Simulation summary

We ran DFT (r2SCAN) on the Co3 Si2 Th1 (30-31) surface (space group P6/mmm) and found that its specific surface energy is 1.98 J m-2.
We ran r2SCAN+rVV10 on the (10-10) surface of NiAs-type VP (space group P63/mmc) and found that its specific surface energy is 1.86 J m-2.
When the Au1 P3 Pr2 (110) surface (space group Pnma) is calculated with DFT (r2SCAN), the specific surface energy is 0.95 J m-2.
We ran DFT (r2SCAN) on the (221) surface of Ta3Al2C (space group P4132) and found that its specific surface energy is 2.55 J m-2.
We ran DFT (r2SCAN) on the Au6 Ca2 Ge3 (11-21) surface (space group P-62m) and found that its specific surface energy is 0.77 J m-2.
We ran DFT (r2SCAN) on the Sn5 Sr3 (101) surface (space group Cmcm) and found that its specific surface energy is 0.52 J m-2.
When the Ru1 Sn1 (110) surface (space group Pm-3m) is calculated with DFT (r2SCAN), the specific surface energy is 1.04 J m-2.
We ran DFT (r2SCAN) on the (21-30) surface of HfZr3 (space group P63/mmc) and found that its specific surface energy is 1.86 J m-2.
We ran DFT-PBEsol on the Ge1 Hf1 Ti2 (001) surface (space group Cmcm) and found that its specific surface energy is 2.29 J m-2.
When the (10-1) surface of Ag2Te2Se (space group R-3m) is calculated with r2SCAN+rVV10, the specific surface energy is 0.41 J m-2.
We ran DFT (r2SCAN) on the Ca2 Ga2 O5 (101) surface (space group Ima2) (remark: may be polar) and found that its specific surface energy is 1.54 J m-2.
We ran DFT (r2SCAN) on the (231) surface of FePd4 (space group I4/m) and found that its specific surface energy is 1.71 J m-2.
When the perrierite-type Sr4Ti5Si4O22 (001) surface (space group C2/m) is calculated with DFT (r2SCAN), the specific surface energy is 1.18 J m-2.
We ran RPBE on the Bi1 Rh1 Sb1 (11-1) surface (space group P21/c) and found that its specific surface energy is 0.66 J m-2.
When the (221) surface of Ca4ReN4 (space group P-1) is calculated with DFT (r2SCAN), the specific surface energy is 0.61 J m-2.
We ran r2SCAN+U on the zinc chromite (310) surface (space group Fd-3m) (remark: may be polar) and found that its specific surface energy is 2.02 J m-2.